[r²SCAN] amorphous Ga-Zn oxide (Ga:Zn = 5:1), Ga atom (with a share of the trapped electrons; neighbours O at 1.85, 1.88 and 1.90 Å; nearest metal Ga at 2.45 Å; 1.61 Å from the defect) at an O vacancy (charge 0; the missing O was bonded to 2 Ga and 1 Zn; nearest metals Ga at 1.6 Å, Ga at 1.6 Å, Zn at 2.3 Å, Ga at 2.9 Å and Ga at 3.2 Å) (remark: such values missed their lab check; a learned potential made the glass): ⁷¹Ga quadrupolar coupling constant C_Q = -19.7 MHz, electric-field-gradient (EFG) asymmetry η = 0.59